Computed values

## CsUO3Cl (space group P21/m)
r²SCAN results
cV(298 K): 0.279 J/g·K

## A-site-ordered perovskite GdCu₃Fe₄O₁₂
r2SCAN+U results
root-mean-square displacement of Gd along one axis at 0 K: 0.034 Å
root-mean-square displacement of Cu along one axis at 0 K: 0.036 Å
root-mean-square displacement of Fe along one axis at 0 K: 0.038 Å
root-mean-square displacement of O along one axis at 0 K: 0.053 Å